Simulation summary

Compound & Space group & System & Method & Remark & Result \\
\hline
intermetallic YAu8Al4 & #12 & neutral interstitial C (C_i), pure-element reservoirs, 26-atom supercell & r2SCAN+SOC & doubtful: it includes the strain energy of another functional's geometry & energy of formation 3.0 eV \\
Ca4AuSnN2 & Amm2 & (110) surface, 7.1 Å film & r2SCAN meta-GGA & - & surface energy σ 1.0 J m⁻² \\
W3GeSi5 & #42 & neutral Ge-on-Si antisite (Ge_Si) (next to 5 Si and 5 W), pure-element reservoirs, 27-atom supercell & PET-OMat-S (machine-learned potential) & - & energy of formation 0.7 eV \\
(1 1 1) fcc NpH2 surface & - & 5.9-Å-thick slab & DFT (PBEsol) & not the ground state & surface energy σ 1.1 J m⁻² \\
scandium copper telluride Sc6CuTe2 & #189 & - & DFT (PBEsol) & - & V/N 21 Å3/atom \\
intermetallic AuInSn & #216 & Zn dopant on an In site (Zn_In), substituted fraction x = 1/8 & r2SCAN meta-GGA & - & ΔE_sub 0.1 eV \\
strontium calcium cadmium phosphide SrCa3Cd4P6 & #8 & - & PET-OMAD-S (machine-learned potential) & - & incompressibility 56 GPa \\
strontium calcium indium arsenide Sr2CaIn2As4 & #2 & neutral interstitial O (O_i), pure-element reservoirs, 36-atom supercell & DFT-LDA & doubtful: it includes the strain energy of another functional's geometry & energy of formation -2.7 eV \\
TiMo3W2PtAl & #6 & - & EAM (force field) & - & V/N 17 Å3/atom \\
(1 1 0) intermetallic Fe5Pt4Ni surface & #47 & 8.6-Å-thick slab & HSE06 hybrid DFT & - & mean density of states in a window of roughly ±0.2 eV centred on E_F 0.247 states/eV per atom; spin polarization P close to the Fermi level -19.39 %; max. atomic spin moment m_s 3.619 μ_B \\
Ga3AlBAs5 & Cm & Fe substituting for Ga (site 2 of 3), 1 in 15 & HSE06 hybrid DFT & - & calculated largest E_g near the Fermi energy 0.950 eV; calculated occupied-unoccupied gap 0.950 eV; net spin magnetisation per cell 5 μ_B; max. atomic spin moment m_s 3.696 μ_B \\
yttrium sulfide YS2 & #14 & (0 0 1) surface plane, 3.9-Å-thick slab & DFT-LDA & - & ionization potential 6.4 eV \\
BaAgGa3 & I4mm & neutral Ga-on-Ag antisite, 25-atom cell, from the pure elements & HSE06 hybrid DFT & doubtful: it includes the strain energy of another functional's geometry & energy of formation -0.5 eV \\
RbNaCuP & P21/m & neutral Cu-on-Na antisite, 32-atom cell, from the pure elements & HSE06 hybrid DFT & doubtful: it includes the strain energy of another functional's geometry & energy of formation 0.8 eV \\
(1 0 0) intermetallic Hf3Zr2Mn surface & #65 & 7.3-Å-thick slab & DFT (PBEsol) & - & surface energy σ 1.8 J m⁻² \\
InAsO4 & #141 & - & GAM & - & electron effective mass m* 0.25 m₀ \\
chromium cobalt telluride Cr3CoTe8 & #12 & ultrathin sheet, 2 monolayers & HSE06 hybrid DFT & - & mean density of states in a window of roughly ±0.2 eV centred on E_F 0.323 states/eV per atom; spin polarization P close to the Fermi level 21.60 %; max. atomic spin moment m_s 3.233 μ_B \\
CdB2GeO6 & #148 & Zn dopant on a Cd site (Zn_Cd), substituted fraction x = 1/4 & DFT-LDA & doubtful: it includes the strain energy of another functional's geometry & ΔE_sub -0.3 eV \\
intermetallic TiPtPd & #62 & neutral Pd vacancy (V_Pd), 24-atom supercell & r2SCAN meta-GGA & - & mean density of states in a window of roughly ±0.4 eV centred on E_F 0.636 states/eV per atom \\
(1 1 0) intermetallic MgTi2Mo surface & #123 & 4.5-Å-thick slab & r2SCAN meta-GGA & - & mean nearest-neighbour distance 2.586 Å; film thickness (nucleus to nucleus) 2.406 Å; minimum distance between any two atoms 2.468 Å \\
InAl3P4 & Pm & Si substituting for Al (site 2 of 3), 1 in 12 & vdW-DF2 & doubtful: it includes the strain energy of another functional's geometry & ΔE_sub 2.6 eV \\
tantalum nickel germanide Ta2NiGe & #11 & (0 1 0) surface plane, 7.2-Å-thick slab & HISS+SOC & - & WF 4.3 eV \\
Ba2Zn7Al & P-4m2 & Au substituting for Zn (site 4 of 5), 14.3% Au & v2-sregTM & - & mean density of states in a window of roughly ±0.4 eV centred on E_F 0.595 states/eV per atom \\
Ti4InSiC2 & #187 & Ge dopant on a C site (Ge_C), substituted fraction x = 1/8 & DFT (PBEsol) & - & mean density of states in a window of roughly ±0.4 eV centred on E_F 0.421 states/eV per atom \\